First-principles data

We ran ωB97X-D3(BJ) on the product-complex minimum on the gas-phase potential energy surface for the protolysis ZrHF₃ + H₂ → ZrH₂F₂ + HF (2S+1 = 1) and found that its length of the Zr–F bond that is cleaved in the reaction is 2.46 Å, its Mayer bond order of the Zr–F bond broken in the reaction is 0.19, its length of the H-H bond cleaved in the reaction is 3.32 Å, its Mayer bond order of the H-H bond cleaved in the reaction is 0.00, its Zr–H distance (bond formed in the reaction) is 1.85 Å and its MBO of the Zr–H bond that forms in the reaction is 0.97.